Relaxed structures from a DFT study of interstitial O near the interface of SiO2 on the polar faces of 4H-SiC (model 3)

They can include metastable forms and reference structures, such as a clean host or a free molecule. Learned potentials proposed many of the starting structures, and made any amorphous part.

A periodic cell (C91H8O63Si119, charge -1, net moment 1 μB), relaxed in r2SCAN:
281
Lattice="11.0972 0 0 -0.4268 11.089 0 -0.2774 0.1456 26.3739" pbc="T T T"
C 4.131 4.502 0.59
C 3.279 7.49 0.572
C 0.043 0.059 0.726
C 8.037 0.793 0.656
C 5.037 1.53 0.678
C 1.966 2.19 0.727
C 10.134 3.016 0.707
C 7.141 3.767 0.661
C 1.161 5.227 0.723
C 6.319 6.712 0.737
C 5.516 9.649 0.656
C 9.304 5.971 0.775
C 0.338 8.179 0.771
C 8.514 8.989 0.802
C 2.421 10.415 0.82
Si 3.723 2.755 1.219
Si 9.777 1.269 1.263
Si 6.743 2.031 1.3
Si 0.732 3.502 1.314
Si 8.855 4.246 1.308
Si 5.858 4.986 1.293
Si 2.871 5.744 1.253
Si 8.035 7.208 1.327
Si 5.021 7.945 1.284
Si 4.195 10.89 1.266
Si -0.097 6.462 1.354
Si 2.034 8.664 1.36
Si 10.234 9.452 1.388
Si 7.179 10.188 1.358
Si 1.632 0.552 1.6
C 3.731 2.762 3.143
C 9.735 1.28 3.184
C 6.734 2.025 3.185
C 0.753 3.5 3.201
C 8.861 4.239 3.197
C 5.869 4.982 3.176
C 2.893 5.732 3.159
C -0.09 6.464 3.234
C 8.021 7.22 3.209
C 5.018 7.944 3.173
C 2.046 8.673 3.24
C 7.17 10.166 3.226
C 4.177 10.894 3.176
C 10.179 9.432 3.258
C 1.62 0.551 3.386
Si 6.308 0.302 3.84
Si 8.447 2.513 3.829
Si 5.443 3.259 3.81
Si 2.464 3.998 3.809
Si 10.574 4.735 3.841
Si 7.586 5.479 3.828
Si 4.596 6.22 3.816
Si 6.728 8.435 3.841
Si 3.755 9.174 3.843
Si 3.35 1.049 3.873
Si 0.317 1.798 3.895
Si 1.623 6.95 3.86
Si 9.729 7.705 3.861
Si 0.768 9.895 3.925
Si 8.884 10.656 3.865
C 6.31 0.299 5.73
C 8.445 2.516 5.726
C 5.45 3.257 5.709
C 2.468 3.987 5.7
C 10.582 4.734 5.726
C 7.591 5.478 5.723
C 4.607 6.218 5.699
C 1.634 6.958 5.749
C 9.722 7.706 5.744
C 6.726 8.428 5.732
C 3.758 9.181 5.724
C 3.335 1.043 5.758
C 0.324 1.793 5.772
C 0.755 9.916 5.785
C 8.872 10.651 5.755
Si 6.733 2.025 6.348
Si 5.878 4.986 6.345
Si 2.915 5.699 6.35
Si -0.085 6.469 6.334
Si 1.611 0.559 6.401
Si 9.719 1.286 6.384
Si 3.746 2.77 6.364
Si 0.768 3.517 6.388
Si 8.877 4.247 6.355
Si 8.015 7.204 6.367
Si 5.013 7.935 6.377
Si 2.053 8.707 6.382
Si 10.151 9.42 6.415
Si 7.161 10.148 6.371
Si 4.182 10.895 6.378
C 6.734 2.021 8.23
C 3.748 2.748 8.247
C 8.881 4.239 8.239
C 5.896 4.975 8.23
C 2.971 5.628 8.183
C -0.201 6.444 8.173
C 2.065 8.818 8.208
C 1.601 0.58 8.296
C 9.718 1.282 8.26
C 0.768 3.519 8.274
C 8.002 7.208 8.253
C 4.982 7.924 8.259
C 10.146 9.425 8.303
C 7.155 10.137 8.258
C 4.189 10.907 8.259
Si 7.172 3.749 8.837
Si 10.99 0.056 8.934
Si 8.011 0.777 8.863
Si 5.02 1.532 8.87
Si 2.039 2.295 8.921
Si 10.164 3.004 8.881
Si 4.189 4.462 8.865
Si 1.229 5.264 8.946
Si 9.268 5.973 8.894
Si 6.286 6.718 8.865
Si 3.174 7.405 8.9
Si 8.451 8.92 8.924
Si 5.435 9.638 8.88
Si 2.475 10.448 8.895
Si 0.388 8.214 8.974
O 1.462 6.926 9.381
C 7.994 0.765 10.741
C 7.162 3.752 10.704
C 4.994 1.53 10.758
C 2.042 2.271 10.84
C 10.138 2.982 10.768
C 4.148 4.478 10.776
C 9.312 5.983 10.776
C 6.311 6.712 10.75
C 8.438 8.91 10.848
C 5.431 9.646 10.773
C 2.45 10.408 10.807
C 10.97 0.073 10.856
C 1.153 5.149 10.887
C 3.297 7.429 10.866
C 0.277 8.269 10.941
Si 6.717 2.019 11.288
Si 8.879 4.244 11.319
Si 5.868 4.982 11.308
Si 1.601 0.547 11.446
Si 9.655 1.291 11.436
Si 8.015 7.161 11.441
Si 5.016 7.915 11.396
Si 7.137 10.136 11.394
Si 4.161 10.886 11.39
Si 3.756 2.774 11.465
Si 0.727 3.469 11.461
Si 2.856 5.678 11.488
Si -0.082 6.478 11.478
Si 2.028 8.701 11.508
Si 10.116 9.462 11.563
C 6.708 1.998 13.102
C 8.899 4.256 13.146
C 5.848 4.986 13.13
C 1.595 0.58 13.34
C 0.694 3.491 13.343
C 5.021 7.882 13.281
C 7.126 10.114 13.278
C 4.178 10.882 13.281
C 9.6 1.3 13.374
C -0.074 6.484 13.412
C 8.017 7.113 13.378
C 3.784 2.778 13.46
C 2.859 5.667 13.463
C 2.07 8.723 13.454
C 10.129 9.473 13.531
Si 6.307 0.336 13.777
Si 3.35 1.021 13.924
Si 0.227 1.778 13.878
Si 8.274 2.656 13.87
Si 5.637 3.301 13.896
Si 10.507 4.753 13.904
Si 7.527 5.268 13.889
Si 4.625 6.138 13.872
Si 6.73 8.356 13.858
Si 1.642 6.991 14.048
Si 9.703 7.683 14.04
Si 3.843 9.16 13.973
Si 8.757 10.667 14.028
Si 2.379 3.905 14.064
Si 0.794 9.989 14.092
C 7.153 3.73 15.119
O 6.409 0.559 15.4
O 0.09 1.826 15.497
O 10.204 4.813 15.542
O 4.86 5.944 15.49
H 9.677 7.638 15.525
O 6.697 8.267 15.49
O 3.416 0.848 15.553
O 4.21 9.144 15.613
O 2.045 3.624 15.708
O 1.763 7.186 15.693
O 1.012 10.239 15.745
O 8.425 10.697 15.665
H 7.159 3.725 16.204
Si 1.012 2.629 16.547
Si 5.533 8.751 16.507
Si 7.07 11.116 16.466
Si 2.402 0.165 16.608
Si 10.514 4.867 17.12
Si 4.709 6.049 17.081
Si 1.862 6.742 17.24
O 6.269 9.962 17.303
O 1.714 1.438 17.374
O 7.862 1.223 17.474
O 0 3.414 17.541
O 0.588 5.858 17.534
O 3.177 5.861 17.508
O 5.201 7.537 17.526
O 5.516 4.867 17.815
O 2.744 10.529 17.822
O 9.321 5.479 18.042
O 1.832 7.846 18.427
Si 7.585 1.673 18.975
O 7.037 3.19 19.056
Si 5.72 4.112 19.224
O 10.511 7.646 19.437
Si 2.592 10.527 19.43
Si 9.636 6.261 19.453
O 4.464 3.177 19.643
O 6.515 0.685 19.707
Si 0.915 8.217 19.72
O 8.988 1.598 19.783
O 1.163 9.829 19.838
O 3.839 9.609 19.932
O 8.188 6.662 20.031
O 3.078 0.93 20.079
O 5.965 5.232 20.362
O 10.443 5.169 20.361
O 5.907 7.889 20.517
Si 3.849 2.179 20.774
Si 6.778 6.558 20.8
Si 4.787 8.932 21.051
O 1.365 7.628 21.174
Si 6.276 0.604 21.321
Si 9.053 1.688 21.39
O 5.029 1.556 21.697
O 2.911 3.041 21.76
O 9.411 3.188 21.827
Si 10.361 4.49 21.825
O 5.574 10.164 21.773
O 10.134 0.66 21.996
O 7.609 1.232 21.993
O 3.831 8.104 22.046
O 2.783 5.689 22.089
Si 2.473 7.269 22.299
O 7.106 6.392 22.381
O 0.69 4.129 22.465
Si 2.293 4.247 22.634
O 9.647 5.571 22.769
O 8.743 9.64 23.241
Si 8.262 6.002 23.432
Si 9.507 11.058 23.438
O 2.019 7.599 23.855
O -0.119 11.017 24.1
O 2.716 4.187 24.21
O 8.675 7.285 24.303
Si 8.06 8.746 24.41
O 9.037 0.839 24.451
O 7.786 4.906 24.489
O 6.454 8.619 24.499
O 7.144 2.431 24.648
O 5.292 4.145 24.591
O 5.971 11.105 24.647
O 4.082 6.41 24.738
O 3.967 9.116 24.668
Si 3.175 7.737 25.045
Si 3.929 4.829 25.104
Si 7.599 0.995 25.182
Si 6.766 3.878 25.189
Si 5.392 9.678 25.18
Si 0.83 0.394 25.55
O 1.372 1.969 25.677
O 8.538 9.451 25.773
O 1.754 10.551 25.767
H 4.77 1.66 25.953
H 9.885 3.183 25.983
H 0.83 5.371 25.998
H 6.061 6.853 26.016
H 0.061 8.334 26.047
H 9.066 6.13 26.061

A periodic cell (C91H8O63Si119, net moment 2 μB), relaxed in r2SCAN:
281
Lattice="11.0972 0 0 -0.4268 11.089 0 -0.2774 0.1456 26.3739" pbc="T T T"
C 4.13 4.492 0.589
C 3.279 7.48 0.573
C 0.043 0.049 0.729
C 8.037 0.784 0.656
C 5.036 1.52 0.679
C 1.965 2.179 0.73
C 10.133 3.007 0.708
C 7.14 3.758 0.66
C 1.16 5.217 0.724
C 6.318 6.703 0.739
C 5.514 9.641 0.658
C 9.302 5.962 0.775
C 0.337 8.169 0.772
C 8.513 8.98 0.802
C 2.42 10.406 0.824
Si 3.723 2.746 1.215
Si 2.872 5.734 1.247
Si 9.776 1.259 1.258
Si 6.743 2.022 1.294
Si 0.731 3.492 1.312
Si 8.853 4.236 1.302
Si 5.857 4.976 1.287
Si -0.099 6.451 1.347
Si 8.033 7.199 1.323
Si 5.019 7.936 1.28
Si 4.195 10.88 1.264
Si 2.033 8.653 1.355
Si 10.233 9.443 1.385
Si 7.178 10.18 1.354
Si 1.63 0.541 1.6
C 3.73 2.751 3.144
C 9.734 1.271 3.185
C 6.733 2.015 3.185
C 0.752 3.489 3.204
C 8.86 4.229 3.197
C 5.868 4.972 3.176
C 2.893 5.721 3.158
C -0.092 6.453 3.233
C 8.02 7.211 3.209
C 5.017 7.935 3.176
C 2.044 8.66 3.244
C 7.169 10.158 3.227
C 4.175 10.882 3.181
C 10.179 9.423 3.261
C 1.619 0.539 3.391
Si 6.306 0.292 3.837
Si 8.444 2.503 3.824
Si 5.443 3.249 3.805
Si 2.464 3.987 3.805
Si 10.571 4.724 3.836
Si 7.584 5.469 3.822
Si 4.596 6.208 3.809
Si 1.62 6.933 3.848
Si 6.729 8.426 3.835
Si 3.753 9.162 3.838
Si 3.349 1.039 3.87
Si 0.316 1.787 3.892
Si 9.727 7.694 3.854
Si 0.768 9.883 3.921
Si 8.882 10.649 3.86
C 6.305 0.287 5.733
C 8.442 2.506 5.726
C 5.45 3.247 5.708
C 2.469 3.977 5.702
C 10.579 4.724 5.729
C 7.59 5.47 5.721
C 4.608 6.208 5.699
C 1.628 6.933 5.746
C 9.72 7.697 5.745
C 6.727 8.422 5.731
C 3.752 9.165 5.733
C 3.334 1.031 5.76
C 0.325 1.78 5.775
C 0.757 9.899 5.794
C 8.871 10.644 5.754
Si 6.73 2.015 6.344
Si 8.873 4.237 6.349
Si 5.88 4.976 6.34
Si 2.922 5.686 6.342
Si -0.094 6.459 6.328
Si 1.614 0.547 6.399
Si 9.718 1.28 6.38
Si 3.749 2.759 6.36
Si 0.769 3.506 6.379
Si 8.013 7.195 6.362
Si 5.021 7.923 6.365
Si 2.044 8.666 6.352
Si 10.143 9.412 6.404
Si 7.16 10.142 6.367
Si 4.176 10.884 6.376
C 6.729 2.01 8.229
C 3.749 2.739 8.245
C 8.878 4.234 8.236
C 5.895 4.97 8.229
C 2.978 5.63 8.188
C -0.197 6.423 8.183
C 2.07 8.786 8.21
C 1.602 0.559 8.299
C 9.718 1.28 8.259
C 0.773 3.513 8.27
C 8.007 7.204 8.252
C 5.007 7.921 8.256
C 10.133 9.428 8.299
C 7.155 10.136 8.258
C 4.176 10.884 8.263
Si 7.168 3.741 8.839
Si 10.985 0.062 8.941
Si 8.011 0.777 8.866
Si 5.016 1.524 8.874
Si 2.045 2.289 8.92
Si 10.162 3.003 8.878
Si 4.194 4.448 8.868
Si 1.23 5.27 8.898
Si 9.257 5.963 8.902
Si 6.3 6.705 8.87
Si 3.273 7.383 8.908
Si 8.436 8.918 8.93
Si 5.444 9.64 8.887
Si 2.472 10.446 8.939
Si 0.307 8.226 9.001
O 1.507 7.044 9.329
C 7.997 0.773 10.742
C 7.161 3.754 10.704
C 4.994 1.532 10.76
C 2.042 2.288 10.834
C 10.142 2.998 10.761
C 4.15 4.483 10.775
C 1.164 5.22 10.845
C 9.308 5.989 10.78
C 6.315 6.715 10.753
C 5.436 9.653 10.777
C 2.449 10.415 10.824
C 10.969 0.081 10.858
C 3.317 7.442 10.864
C 0.267 8.279 10.944
C 8.437 8.916 10.851
Si 6.718 2.024 11.293
Si 8.876 4.249 11.323
Si 5.871 4.985 11.313
Si 9.656 1.305 11.439
Si 0.73 3.503 11.432
Si 5.034 7.926 11.41
Si 7.141 10.147 11.402
Si 4.167 10.893 11.403
Si 1.596 0.565 11.455
Si 3.759 2.78 11.472
Si 2.874 5.696 11.488
Si -0.097 6.497 11.489
Si 8.015 7.168 11.452
Si 2.031 8.708 11.517
Si 10.107 9.477 11.576
C 6.709 2.007 13.104
C 8.899 4.265 13.145
C 5.85 4.995 13.132
C 1.597 0.596 13.339
C 0.701 3.521 13.313
C 5.026 7.893 13.286
C 7.129 10.125 13.281
C 4.181 10.891 13.286
C 9.602 1.313 13.37
C -0.073 6.498 13.409
C 8.019 7.122 13.383
C 3.786 2.789 13.457
C 2.862 5.682 13.453
C 2.071 8.734 13.451
C 10.13 9.485 13.532
Si 6.31 0.346 13.786
Si 3.353 1.033 13.93
Si 0.23 1.801 13.864
Si 8.275 2.666 13.874
Si 5.64 3.31 13.901
Si 10.506 4.766 13.904
Si 7.528 5.276 13.895
Si 4.63 6.148 13.878
Si 6.734 8.367 13.868
Si 9.704 7.696 14.047
Si 3.846 9.171 13.981
Si 8.759 10.683 14.035
Si 2.383 3.92 14.058
Si 1.645 7.004 14.051
Si 0.795 10.005 14.096
C 7.154 3.74 15.122
O 6.413 0.57 15.404
O 0.089 1.865 15.479
O 10.199 4.823 15.535
O 4.857 5.948 15.491
H 9.685 7.649 15.529
O 6.698 8.273 15.496
O 3.418 0.857 15.554
O 4.213 9.154 15.615
O 2.046 3.642 15.693
O 1.772 7.202 15.688
O 1.011 10.254 15.74
O 8.428 10.71 15.666
H 7.16 3.734 16.207
Si 1.012 2.652 16.542
Si 5.534 8.759 16.516
Si 7.073 11.128 16.476
Si 2.402 0.178 16.613
Si 10.506 4.883 17.119
Si 4.707 6.051 17.087
Si 1.862 6.755 17.241
O 6.271 9.971 17.305
O 1.709 1.455 17.362
O 7.867 1.236 17.476
O 0 3.432 17.535
O 0.581 5.878 17.513
O 3.172 5.865 17.501
O 5.197 7.541 17.526
O 5.514 4.869 17.814
O 2.736 10.538 17.823
O 9.314 5.493 18.037
O 1.832 7.855 18.427
Si 7.588 1.682 18.981
O 7.04 3.199 19.054
Si 5.719 4.115 19.227
O 10.509 7.649 19.434
Si 2.589 10.532 19.436
Si 9.629 6.268 19.456
O 4.464 3.179 19.64
O 6.518 0.691 19.706
Si 0.912 8.222 19.723
O 8.992 1.604 19.785
O 1.16 9.833 19.84
O 3.838 9.613 19.928
O 8.181 6.669 20.031
O 3.076 0.935 20.078
O 5.961 5.237 20.363
O 10.433 5.169 20.355
O 5.899 7.891 20.518
Si 3.85 2.182 20.774
Si 6.772 6.563 20.803
Si 4.783 8.938 21.052
O 1.361 7.626 21.173
Si 6.277 0.608 21.321
Si 9.056 1.689 21.392
O 5.031 1.56 21.696
O 2.913 3.044 21.76
O 9.414 3.188 21.832
Si 10.358 4.493 21.821
O 5.573 10.168 21.774
O 10.135 0.657 21.997
O 7.611 1.231 21.995
O 3.824 8.115 22.05
O 2.79 5.693 22.089
Si 2.472 7.271 22.297
O 7.103 6.398 22.384
O 0.69 4.138 22.458
Si 2.293 4.25 22.629
O 9.644 5.572 22.766
O 8.742 9.633 23.243
Si 8.26 6 23.431
Si 9.508 11.051 23.434
O 2.017 7.593 23.857
O -0.118 11.006 24.1
O 2.711 4.187 24.209
O 8.675 7.278 24.312
Si 8.062 8.74 24.41
O 9.041 0.829 24.457
O 7.783 4.904 24.489
O 6.455 8.613 24.507
O 7.149 2.425 24.649
O 5.289 4.133 24.591
O 4.087 6.405 24.744
O 3.965 9.111 24.673
O 5.969 11.1 24.651
Si 3.175 7.73 25.04
Si 3.927 4.822 25.097
Si 7.602 0.987 25.178
Si 6.766 3.872 25.182
Si 5.391 9.672 25.177
Si 0.83 0.385 25.547
O 1.371 1.959 25.683
O 8.541 9.444 25.777
O 1.753 10.541 25.772
H 4.769 1.647 25.954
H 9.886 3.173 25.983
H 0.83 5.358 25.999
H 6.058 6.846 26.017
H 0.061 8.326 26.047
H 9.061 6.121 26.06

A periodic cell (C91H8O63Si119), relaxed in r2SCAN:
281
Lattice="11.0972 0 0 -0.4268 11.089 0 -0.2774 0.1456 26.3739" pbc="T T T"
C 8.033 0.791 0.646
C 4.128 4.499 0.576
C 3.277 7.487 0.562
C 5.511 9.648 0.645
C 0.039 0.056 0.717
C 5.034 1.528 0.663
C 1.96 2.19 0.712
C 10.127 3.013 0.699
C 7.137 3.763 0.652
C 1.154 5.223 0.708
C 6.315 6.708 0.727
C 9.296 5.965 0.763
C 0.331 8.175 0.753
C 8.507 8.986 0.789
C 2.418 10.415 0.807
Si 9.772 1.265 1.249
Si 3.72 2.752 1.197
Si 2.867 5.739 1.23
Si 4.192 10.889 1.247
Si 6.739 2.028 1.285
Si 0.723 3.5 1.298
Si 8.849 4.242 1.298
Si 5.854 4.981 1.275
Si -0.107 6.457 1.331
Si 8.031 7.204 1.311
Si 5.017 7.942 1.266
Si 2.028 8.662 1.335
Si 7.174 10.188 1.342
Si 10.225 9.448 1.369
Si 1.628 0.553 1.583
C 3.727 2.757 3.127
C 2.885 5.726 3.139
C 9.729 1.278 3.178
C 6.728 2.022 3.177
C 0.742 3.5 3.192
C 8.855 4.237 3.195
C 5.864 4.978 3.164
C -0.101 6.459 3.214
C 8.02 7.215 3.199
C 5.015 7.942 3.16
C 2.036 8.672 3.22
C 10.167 9.426 3.244
C 7.165 10.168 3.213
C 4.172 10.894 3.162
C 1.615 0.556 3.37
Si 6.301 0.3 3.827
Si 8.44 2.51 3.82
Si 5.437 3.256 3.795
Si 2.456 3.988 3.78
Si 10.567 4.738 3.836
Si 7.578 5.476 3.815
Si 4.589 6.213 3.787
Si 1.606 6.942 3.82
Si 6.732 8.435 3.811
Si 3.747 9.174 3.81
Si 8.877 10.655 3.85
Si 3.345 1.048 3.856
Si 0.31 1.797 3.881
Si 9.728 7.697 3.852
Si 0.753 9.902 3.887
C 6.301 0.294 5.726
C 3.33 1.04 5.75
C 8.437 2.513 5.723
C 5.442 3.255 5.702
C 2.458 3.971 5.674
C 10.576 4.742 5.738
C 7.581 5.476 5.718
C 4.594 6.212 5.679
C 1.611 6.948 5.704
C 6.741 8.431 5.703
C 3.746 9.178 5.699
C 0.732 9.929 5.742
C 8.866 10.649 5.748
C 0.318 1.791 5.767
C 9.725 7.694 5.751
Si 6.724 2.022 6.341
Si 8.868 4.244 6.349
Si 5.867 4.983 6.333
Si 2.884 5.683 6.276
Si 5.038 7.941 6.293
Si 2.009 8.704 6.283
Si 1.607 0.555 6.385
Si 9.713 1.285 6.374
Si 3.742 2.768 6.352
Si 0.76 3.513 6.371
Si -0.084 6.467 6.375
Si 8.015 7.199 6.356
Si 10.143 9.418 6.394
Si 7.157 10.15 6.358
Si 4.172 10.889 6.365
C 2.891 5.677 8.135
C 2.001 8.723 8.113
C 6.721 2.018 8.229
C 3.735 2.768 8.245
C 8.878 4.251 8.236
C 5.865 4.984 8.232
C 8.017 7.201 8.248
C 5.037 7.934 8.184
C 1.608 0.548 8.29
C 9.719 1.281 8.255
C 0.772 3.517 8.271
C -0.07 6.478 8.281
C 10.153 9.416 8.295
C 7.155 10.134 8.254
C 4.164 10.883 8.259
Si 3.289 7.444 8.509
Si 7.16 3.753 8.838
Si 10.991 0.054 8.928
Si 8.009 0.779 8.861
Si 5.002 1.53 8.873
Si 2.042 2.276 8.918
Si 10.155 3.006 8.875
Si 4.148 4.495 8.876
Si 1.215 5.249 8.913
Si 9.313 5.983 8.885
Si 6.305 6.71 8.866
Si 0.368 8.206 8.936
Si 8.451 8.914 8.919
Si 5.439 9.645 8.882
Si 2.455 10.374 8.897
O 2.828 7.506 10.023
C 7.999 0.765 10.737
C 7.16 3.756 10.707
C 10.98 0.062 10.845
C 4.99 1.522 10.764
C 2.044 2.273 10.837
C 10.152 2.996 10.76
C 4.131 4.494 10.799
C 1.209 5.243 10.843
C 9.328 5.987 10.776
C 6.309 6.718 10.759
C 8.456 8.904 10.841
C 5.434 9.627 10.781
C 2.451 10.364 10.829
C 0.357 8.225 10.899
Si 6.718 2.018 11.291
Si 8.884 4.25 11.322
Si 5.866 4.985 11.324
C 3.299 7.407 11.336
Si 9.666 1.293 11.428
Si 0.745 3.512 11.432
Si 7.153 10.133 11.399
Si 4.162 10.873 11.408
Si 1.603 0.542 11.455
Si 3.756 2.767 11.482
Si -0.067 6.487 11.479
Si 8.027 7.16 11.45
Si 5.07 7.923 11.518
Si 10.148 9.439 11.533
Si 2.867 5.623 11.675
Si 2.017 8.728 11.699
C 6.713 1.999 13.103
C 8.909 4.261 13.149
C 5.848 4.989 13.146
C 1.593 0.583 13.347
C 0.711 3.517 13.323
C 7.135 10.114 13.28
C 4.182 10.877 13.303
C 9.608 1.306 13.352
C -0.056 6.496 13.404
C 8.026 7.114 13.388
C 5.052 7.889 13.382
C 3.785 2.771 13.485
C 10.138 9.47 13.505
C 2.861 5.635 13.604
C 2.045 8.761 13.605
Si 6.316 0.337 13.788
Si 3.345 1.013 13.949
Si 0.23 1.795 13.858
Si 8.283 2.656 13.867
Si 5.645 3.296 13.91
Si 10.519 4.768 13.908
Si 7.536 5.266 13.9
Si 4.649 6.135 13.948
Si 6.761 8.364 13.915
Si 9.715 7.688 14.037
Si 8.768 10.677 14.013
Si 2.378 3.886 14.133
Si 1.631 6.994 14.134
Si 3.855 9.174 14.057
Si 0.765 10.015 14.158
C 7.168 3.726 15.123
O 6.426 0.559 15.407
O 0.066 1.835 15.473
O 10.249 4.864 15.544
O 4.938 5.947 15.547
H 9.704 7.653 15.52
O 6.762 8.296 15.543
O 3.376 0.823 15.575
O 8.451 10.723 15.649
O 4.254 9.16 15.682
O 2.012 3.593 15.753
O 1.694 7.164 15.774
O 0.914 10.285 15.802
H 7.176 3.719 16.209
Si 7.105 11.142 16.474
Si 2.353 0.173 16.649
Si 0.949 2.614 16.571
Si 5.591 8.77 16.562
Si 10.511 4.872 17.14
Si 4.761 6.069 17.137
Si 1.864 6.71 17.314
O 6.323 9.994 17.335
O 1.659 1.441 17.408
O 7.886 1.262 17.466
O -0.107 3.375 17.532
O 3.223 5.89 17.533
O 0.651 5.748 17.631
O 5.262 7.553 17.575
O 2.702 10.525 17.843
O 5.556 4.879 17.861
O 9.316 5.538 18.013
O 1.816 7.826 18.481
Si 7.606 1.678 18.98
O 7.06 3.194 19.089
Si 5.735 4.103 19.263
Si 9.608 6.277 19.453
O 10.482 7.66 19.45
Si 2.573 10.525 19.455
O 4.473 3.161 19.64
O 6.533 0.682 19.698
O 9.01 1.59 19.782
Si 0.886 8.219 19.759
O 3.832 9.613 19.931
O 1.148 9.827 19.872
O 8.152 6.662 20.018
O 3.066 0.93 20.091
O 10.401 5.167 20.348
O 5.958 5.21 20.418
O 5.87 7.869 20.529
Si 3.854 2.173 20.778
Si 6.759 6.554 20.819
Si 4.769 8.932 21.057
O 1.317 7.62 21.211
Si 6.286 0.596 21.311
Si 9.063 1.683 21.388
O 5.038 1.545 21.691
O 2.926 3.046 21.763
O 9.41 3.184 21.832
Si 10.352 4.49 21.814
O 5.578 10.157 21.767
O 10.145 0.656 21.992
O 7.618 1.219 21.988
O 2.787 5.698 22.086
O 3.794 8.129 22.054
Si 2.453 7.271 22.309
O 0.692 4.135 22.433
O 7.114 6.417 22.395
Si 2.293 4.252 22.621
O 9.652 5.568 22.772
O 8.737 9.634 23.23
Si 8.27 6.006 23.436
Si 9.507 11.049 23.426
O 2.006 7.588 23.87
O -0.121 11 24.092
O 2.707 4.194 24.202
O 8.686 7.284 24.316
O 9.042 0.832 24.446
Si 8.058 8.742 24.4
O 7.784 4.91 24.49
O 6.451 8.612 24.493
O 7.149 2.429 24.639
O 5.289 4.136 24.581
O 5.97 11.102 24.638
O 4.09 6.411 24.733
O 3.962 9.114 24.664
Si 3.176 7.733 25.037
Si 3.927 4.828 25.085
Si 7.601 0.991 25.166
Si 6.765 3.876 25.175
Si 5.39 9.675 25.164
Si 0.825 0.393 25.534
O 1.36 1.97 25.665
O 8.528 9.457 25.764
O 1.753 10.556 25.756
H 4.772 1.657 25.938
H 9.874 3.181 25.974
H 0.823 5.363 25.983
H 9.051 6.118 26.049
H 6.059 6.85 26.006
H 0.051 8.331 26.029
